With r2SCAN, we obtain for an YNiZn(11$\bar{2}$1) slab (space group No. 189) (spin polarisation off) a surface energy of 1.26 J/m².